{"formula": "In-Ga-Zn oxide (amorphous, 4:1:1 metal atomic ratio)", "case": "Zn atom (neighbours O at 1.91, 1.91 and 2.06 Å; H at 1.64 Å; nearest metal Ga at 3.01 Å; 1.64 Å from the defect) at an O vacancy with one H 2.6 Å away (charge -1; as H on metal; the missing O was bonded to 3 In and 1 Zn; the metals nearest to the vacant site are Ga at 1.7 Å, In at 1.7 Å, In at 2.5 Å, In at 2.9 Å and Zn at 3.2 Å)", "xc": "HSE06 on r2SCAN geometries", "remark": "such values missed their lab check; a learned potential made the glass; metals trap two of the electrons, and in HSE06 such forms are almost never as stable as charge +1; the sign means little, as η is near 1", "zinc-67 quadrupolar coupling C_Q [MHz]": -19.0, "quadrupolar asymmetry parameter ηQ": 0.94}
{"formula": "1L TaOBrI (NbOI2 prototype) with alternating Br and I bridges and Br-bridged metal dimers", "case": "geometry optimization started from a polar phase", "xc": "DFT-PBEsol", "remark": "not checked against measurements; it has no polar well", "valence band maximum with respect to the top-surface vacuum level [eV]": -5.254, "conduction band minimum relative to the top vacuum level [eV]": -4.439}
{"formula": "reduced-density amorphous InGaZnO4 (ρ = 5.24 g cm⁻³)", "case": "Zn atom (neighbours O at 1.96, 1.98 and 2.03 Å; H at 1.65 Å; nearest metal In at 3.13 Å; 1.65 Å from the defect) at an O vacancy holding one H (charge -1; as H on metal; the missing O was bonded to 2 In and 1 Zn; nearest metals In at 1.5 Å, In at 1.8 Å, Zn at 2.1 Å, Ga at 3.3 Å and Zn at 3.5 Å)", "xc": "HSE06 on r2SCAN geometries", "remark": "such values missed their lab check; a learned potential made the glass; it may ionize in a larger cell; metals trap two of the electrons, and in HSE06 such forms are almost never as stable as charge +1", "zinc-67 quadrupolar coupling C_Q [MHz]": 13.8, "quadrupolar asymmetry parameter ηQ": 0.56}
{"formula": "In-Ga-Zn oxide (amorphous, 1:2:1 metal atomic ratio)", "case": "Ga atom (bonded to 4 O; 2.55 Å from the defect) at interstitial H (charge -1; as H on metal; nearest metals In at 1.7 Å, Ga at 1.8 Å, Ga at 2.5 Å, Zn at 3.1 Å and Ga at 3.4 Å)", "xc": "HSE06 on r2SCAN geometries", "remark": "such values missed their lab check; a learned potential made the glass; usually not the lowest form at this charge; includes a lasting rearrangement of the glass", "C_Q (e²qQ/h) of ⁷¹Ga [MHz]": 19.7}
{"formula": "gas-phase abstraction Ru(EtCp)(dmpd) + F → Ru(cyclo[C(CHCH3)CHCHCHCH])(dmpd) + HF", "case": "dmpd: 2,4-dimethylpentadienyl", "xc": "PW6B95-D3(BJ)//ωB97X-D3(BJ)", "remark": "the same calculation in ωB97M-V missed its lab check on activation energies", "ΔH‡(298 K) relative to separated reactants on the doublet surface [kJ/mol]": -140.3}
{"formula": "α-cristobalite SiO2(101) with 4.9 single silanols per nm²", "case": "reaction O-WF5* + glycol → O-WF4(OCH2CH2OH)* + HF (co-reactant's ligand exchange; following O-H* + WF6 → O-WF5* + HF; the grafted W is bonded to one O of the surface), 1.63 nm² cell", "xc": "r2SCAN+rVV10", "saddle-point distance R(W···O) of the bond formed in the reaction [Å]": 2.01, "saddle-point distance R(H···O) of the bond formed in the reaction [Å]": 1.04, "saddle-point distance R(H···F) of the bond formed in the reaction [Å]": 1.29, "transition-state O-H bond length, shorter of the two bonds broken [Å]": 1.08, "interatomic O-H distance at the TS for the longer of two bonds that break [Å]": 1.52, "TS bond length of the scissile W-F bond [Å]": 2.08}
{"formula": "Ga2SSe (GaSe structure) bilayer, AbbA BccB, layers ordered Se-Ga-Ga-S then S-Ga-Ga-Se going up", "case": "registry given bottom first, anions in caps", "xc": "rev-vdW-DF2", "remark": "not checked against measurements", "calculated electronic band gap [eV]": 1.67}
{"formula": "loss of one Cl atom from adsorbed AlClF to the surface, forming AlF* and Cl*, on Al-terminated NiAl(100)", "xc": "RPBE//rev-vdW-DF2", "remark": "this method puts whole depositions too far uphill", "surface reaction energy ΔE, each adsorbate in its own cell [eV]": -0.47}
{"formula": "C substituting for O, with H added, near the a-HfO2/a-InGaZnO4 interface", "case": "in the amorphous InGaZnO4, 6.1 Å away from interface 1", "xc": "TASK", "remark": "one site in one model; shallow levels aren't counted; the passivant doesn't stay bonded at the defect; includes a wider rearrangement of the stack; its depth differs with its charge", "thermodynamically stable charge state for all Fermi levels in the gap of amorphous InGaZnO4 [e]": 7}
{"formula": "the gas-phase reaction HfCpCl3 + cyclo[CH2SiH2CH2SiH2] → Hf(CH2SiH2CH2SiH2(cyclo[CHCHCHCHCH]))Cl3", "case": "second reactant: a molecular model of a carbosilane ring of two Si; surface modeled: a low-k organosilicate", "xc": "transition-state theory with Eckart tunneling on ωB97M-V//ωB97X-D3(BJ)", "remark": "not checked against measurements; another of the model's groups binds in the highest saddle, which may lie too low", "log₁₀ reaction probability per collision (100 °C, high-pressure limit)": -35.8, "log₁₀ reaction probability per collision (200 °C, high-pressure limit)": -29.7, "log₁₀ reaction probability per collision (300 °C, high-pressure limit)": -25.7, "log₁₀ reaction probability per collision (400 °C, high-pressure limit)": -22.8}
{"formula": "In-Ga-Zn oxide (amorphous, 1:3:2 metal atomic ratio)", "case": "O atom (bonded to 1 In and 2 Ga; 2.17 Å from the defect) at interstitial H (charge +1; as a hydroxyl; nearest metals Zn at 2.4 Å, In at 2.5 Å, Zn at 2.6 Å, Ga at 2.8 Å and Zn at 3.5 Å)", "xc": "DFT-r2SCAN", "remark": "such values missed their lab check; a learned potential made the glass", "¹⁷O quadrupolar coupling constant C_Q [MHz]": 5.09, "quadrupolar asymmetry parameter ηQ": 0.31}
{"formula": "gas-phase dissociation Fe(CO)4(NMe3) → Fe(CO)3(NMe3) + CO", "xc": "PBE0-D3(BJ)//ωB97X-D3(BJ)", "remark": "not checked against measurements; the double hybrid and the other functionals disagree", "energy required to break the bond at T = 0 K [eV]": 1.08}
{"formula": "bare monoclinic ZrO2(001)", "case": "ordered monolayer of the alcohol C10H5F17O (R-OH → RO* + H*, R = 1H,1H,2H,2H-perfluorodecyl, H* on a surface anion), 3.73 molecules per nm², 1 per cell", "xc": "optB88-vdW on rev-vdW-DF2 geometries", "remark": "not checked against measurements; the surface may rebuild to a lower form", "reaction energy per molecule relative to the uncoated surface and gas-phase molecules (negative = favorable) [eV]": -3.07}
{"formula": "substrate-free TiO2 film (tetragonal rutile, P42/mnm) with (110) orientation and 6 layers of cations", "case": "2×1 cell, bare, 1 Zn on Ti sites and 1 O vacancy per 38 Å² cell, dopants in the outermost cation layer", "xc": "r2SCAN+rVV10", "remark": "not checked against measurements", "solution energy (taking up wurtzite ZnO and giving off rutile TiO2) [eV per Zn]": 1.250, "doping-induced change in the vacuum level difference (dopant-side surface minus opposite surface) [eV]": -0.37}
{"formula": "Sr-Hf co-doped wurtzite AlN with 12.5% Sr and 12.5% Hf on the cation sites", "case": "relaxed lattice parameters and positions (zero stress), one Al36Sr6Hf6N48 SQS, no configurational averaging", "xc": "r2SCAN+rVV10", "c-axis longitudinal speed of sound under open-circuit conditions [km s⁻¹]": 7.73}
{"formula": "reactant adduct in the vapor-phase ligand-exchange step Pt(CH2CHCH2)2 + BH3 → PtH(CH2CHCH2) + BH2CH2CHCH2", "case": "multiplicity: singlet", "xc": "ωB97X-D3(BJ)", "entropy difference ΔS vs. free reactants (298 K, 1 bar) [J/(mol K)]": -138.6, "bond length d_Pt–B of the additional bond between the two reacting species [Å]": 2.42, "Pt-B Mayer bond order (extra bond between the reactants)": 0.37, "Hirshfeld fragment charge (first reactant) [e]": 0.31}
{"formula": "BiSbTe3", "sg": "No. 10", "case": "Sn replacing Sb (Sn_Sb), chemically ordered alloy, growth conditions giving the lowest formation energy, Δμ(Sn) = -0.58 eV, Δμ(Sb) = -0.33 eV with respect to elemental Sn and Sb", "xc": "r2SCAN+rVV10 with HSE06 band edges", "remark": "an unsure finite-size correction; not checked against measurements", "charge-state -1 formation energy (EF at the VB maximum) [eV]": 0.22, "defect formation energy at mid-gap [eV]": -0.08}
{"formula": "amorphous La2Si2O7", "case": "reaction La-O + H2 → La-H + H-O of one molecule with one La-O bond, at one 2.53 Å bond picked as typical, with the attacked La bonded to 8 O, and the leaving O to 4 La at angles of 93°, 103° and 111° to the bond", "xc": "PBE0-D3(BJ) on r2SCAN+rVV10 geometries", "remark": "not checked against measurements; a learned potential made the glass; other bonds change too; the search is unsure in glasses with a metal; counted from a lower form of the glass", "energy of the pre-reaction complex relative to the gas-phase molecule and the bare glass [eV]": 0.43}
{"formula": "gas-phase protolysis Ti(CH3)2Cp2 + HI → Ti(CH3)2CpI + CpH", "xc": "transition-state theory with Eckart tunneling on PBE0-D3(BJ)//ωB97X-D3(BJ)", "remark": "the same calculation in ωB97M-V missed its lab check on rates", "base-10 logarithm of the limiting high-pressure rate constant k∞ in cm³ molecule⁻¹ s⁻¹ at 100 °C": -28.5, "base-10 logarithm of the limiting high-pressure rate constant k∞ in cm³ molecule⁻¹ s⁻¹ at 200 °C": -25.3, "base-10 logarithm of the limiting high-pressure rate constant k∞ in cm³ molecule⁻¹ s⁻¹ at 300 °C": -23.1, "base-10 logarithm of the limiting high-pressure rate constant k∞ in cm³ molecule⁻¹ s⁻¹ at 400 °C": -21.7}
{"formula": "reaction IrCp(CO)2* → Ir(cyclo[CCHCHCHCH])(CO)2* + H* on Ir(211) precovered with 7.7 CO per nm²", "case": "in-plane cell area 1.82 nm²", "xc": "harmonic transition-state theory on rev-vdW-DF2", "remark": "this method missed its lab check on clean surfaces' barriers; an adsorbate's ring lies on the surface, and has nearly left its metal; an adsorbed state may be short-lived; may be too fast, as any rise to the separated fragments isn't counted", "log10 of the forward rate constant in s⁻¹ at 200 °C": 4.8, "log10 of the forward rate constant in s⁻¹ at 300 °C": 6.3, "log10 of the forward rate constant in s⁻¹ at 400 °C": 7.4}
{"formula": "amorphous Ga-Zn oxide (Ga:Zn = 5:1)", "case": "O atom (bonded to 2 Ga and 1 Zn; 3.07 Å from the defect) at interstitial H (charge -1; as a hydroxyl; nearest metals Zn at 2.5 Å, Ga at 2.5 Å, Ga at 2.6 Å, Ga at 2.6 Å and Ga at 2.8 Å)", "xc": "DFT-r2SCAN", "remark": "such values missed their lab check; a learned potential made the glass; metals trap two of the electrons", "¹⁷O quadrupolar coupling constant C_Q [MHz]": 4.99, "quadrupolar asymmetry parameter ηQ": 0.56}
{"formula": "rhombohedral Bi2Se3", "sg": "No. 166", "case": "Cl at an interstitial site (Cl_i)", "xc": "DFT-HSE06", "remark": "a lower state may be missing; the guest may have taken a host atom's site; this method missed its lab check", "q_min (lowest stable charge state) [e]": -1}
{"formula": "boron-doped amorphous silica (4 B per 15 Si, Si30B8O72 supercell)", "case": "reaction Si-O + H2 → Si-H + H-O of one molecule with one Si-O bond, at one 1.63 Å bond picked for a low transition state and for a low product, with the attacked Si bonded to 4 O, and the leaving O to 1 B and 1 Si at an angle of 137° to the bond, with the molecule beside it, before it reacts", "xc": "r2SCAN+rVV10", "remark": "the glass is a bond-switching model", "Bader charge on the attacked Si atom [e]": 3.27, "Bader charge on the leaving O atom [e]": -1.62, "Bader effective charge of the attacking H atom from the molecule [e]": 0.00, "q_Bader(transferred H) [e]": 0.01}
{"formula": "In-Ga-Zn oxide (amorphous, 2:2:1 metal atomic ratio)", "case": "O atom (neighbours Ga at 1.83 Å (which has 4 O), Zn at 1.99 Å (4 O), In at 2.18 Å (6 O)), quenched sample no. 8, free of defects, convolved with a 1 eV broadening function, energies calibrated on the observed peak of ZnO", "xc": "r2SCAN with a full core hole", "remark": "such values missed their lab check; a learned potential made the glass", "oxygen K-edge photoabsorption onset (defined by σ reaching 0.25 Mb) [eV]": 531.83, "center of mass of the O K-edge XAS spectrum between 528 and 548 eV [eV]": 538.44, "oxygen K-edge absorption peak energy (1st of 2 peaks) [eV]": 535.4, "energy position of oxygen K-edge XANES peak 2 of 2 [eV]": 538.3}